Computed values

At the PET-OMat-S (machine-learned potential) level, CaMg2Sb2 (space group P-3m1) (+0.5% uniaxial strain along [11-20]) shows a ΔE vs. the undeformed cell of 0.135 meV/atom and a uniaxial stress σ (positive in tension) of 0.304 GPa.